Si-terminated C54 TiSi2(010) under a thin melt-quenched Al2O3 layer, layer of 49 atoms per nm², mean of 2 samples, cut with its top layer 0.72 Å above the next (Ti) layer, 163 Å² surface cell, with a the shortest axis and c the longest; r2SCAN (remark: a learned potential made the layer; the bare face reconstructs in this cell); mean Si-Al bond length between added atoms and the substrate 2.65 Å; mean Si-O bond length between added atoms and the substrate 1.73 Å; mean Ti-Al bond length between added atoms and the substrate 2.92 Å; mean Ti-O bond length between added atoms and the substrate 2.04 Å